Within r2SCAN, Ti substituting for Ru at the metastable form of the coincidence interface of RuAl(110) with O-terminated α-quartz SiO2(0001) (solute substitution for Ru at a distance of 0.5 Å from the interface plane, one solute per 1.26 nm², 10:6 surface-cell coincidence, 0° rotation, strain on SiO<sub>2</sub> 1.1% and -1%) (remark: not checked against measurements; an idealized interface, with no sites tried inside the SiO2; the partner has distorted; the clean interface may be only metastable; the host has moments that may be an artifact; the interface was relaxed in a higher electronic state) is found to have a segregation energy from a substitutional site in bulk RuAl (negative if bound) of -3.60 eV.
Zn_Ru at the Σ5 (310)[001] STGB of CsCl-type RuAl (replacing ruthenium 0.6 Å from the grain-boundary plane, one solute atom for every 0.84 nm²) was studied in r2SCAN (remark: not checked against measurements), where its segregation energy from a substitutional site in bulk RuAl (negative if bound) equals 0.41 eV.